Calculated properties

formula; case; theory; average first-shell Bi–Cl distance [Å]; ⟨r(Bi–OOH)⟩ [Å]; mean Bi–O(H2O) bond length [Å]; number of H-bonds donated to outer-shell waters; number of hydrogen bonds donated to the solute by outer-shell water molecules
aqueous [BiCl(OH)(H2O)4]⁺; pentagonal pyramidal, singlet; B3LYP-D4/C-PCM with 12 explicit outer waters; 2.847; 2.119; 2.543; 8; 7